Calculated properties

Crystal, Symmetry, System, Functional, Remark, Result
Hf2ZrTiO8, Cmm2, -3% uniaxial strain along [100], MS2, doubtful, mean electron mass 1.57 electron masses
Co₃Cd₄, No. 12, -, r2SCAN meta-GGA, -, density of states at the Fermi level 0.373 states/eV per atom; spin polarisation near the Fermi level -9.61 %; largest spin moment on one atom 1.816 μB
Ni₇Hg₅B₃, No. 51, -, GGA-PBE, -, largest spin moment on one atom 0.000 μB
TaNS, No. 14, -, HSE06 hybrid DFT, -, calculated smallest direct gap 0.643 eV
ordered MnS₀.₅Se₀.₅, No. 166, +3% biaxial strain in the (0001) plane, SevenNet-0 (machine-learned potential), -, "energy relative to the unstrained cell 12.80 meV/atom; mean in-plane stress, positive in tension 3.627 GPa"
BaAlSiH, No. 156, "+3% biaxial strain in the (10-10) plane, other dimensions held", HSE06@PBE, -, calculated band gap 1.07 eV
PbGe₂SnTe₅, No. 156, at 0.5 GPa, DFT-LDA, doubtful, density of states within about 0.2 eV of the Fermi level 0.509 states/eV per atom
vacancy-ordered double perovskite Cs₂ZrI₆, -, +1.6% biaxial strain in the (001) plane, GGA-PBEsol, -, calculated band gap 1.63 eV
Bi₂Sb₄Se₂Te₇, No. 8, +1.5% biaxial strain in the (100) plane, PBE+D3(BJ), -, volume 31.8 Å³ per atom
TaHfC₂, No. 123, -, GGA-PBE, -, volume 11.8 Å³ per atom
AuScBr₄, No. 12, -, DFT-LDA, -, hole mass (harmonic mean over directions) 0.964 m_e
TiWO₅, No. 6, -, r2SCAN+rVV10, -, hole mass (harmonic mean over directions) 1.929 m_e